Simulation summary

crystal	symmetry	system	theory	remark	result
rubidium rhodizonate	C2/m, #12	neutral Rb monovacancy, 28 atoms per supercell	HLE17	-	calculated widest gap near the Fermi level 0.809 eV; calculated gap between filled and empty levels 0.155 eV
LiCuIn4AsPS4	Pmn21	-	r2SCAN	-	electron effective mass 0.10 electron masses
Ba2Au3Sn4Ge	P-4m2, #115	neutral Ba monovacancy, 30 atoms per supercell	HSE06	-	density of states within about 0.4 eV of the Fermi level 0.364 states/eV per atom
Y3Pd2 (100)	P4/mbm, #127	7.7-Å-thick slab	PBEsol	-	density of states within about 0.2 eV of the Fermi level 1.169 states/eV per atom
NaCa3Ta4N8	R-3m, #166	-	PET-MAD-S 1.6 (machine-learned potential)	-	bulk modulus 197 GPa
In2Al10P4Bi3As5	P1, #1	-	r2SCAN	doubtful	electron effective mass 0.34 electron masses
Ba2InTe4	P21/m, #11	La replacing Ba (11-fold site), site fraction 1/8	HSE06	doubtful	density of states within about 0.4 eV of the Fermi level 0.109 states/eV per atom
Hf6PtSe2 (10-10)	P-62m, #189	19.2-Å-thick slab	HISS	-	density of states within about 0.2 eV of the Fermi level 0.454 states/eV per atom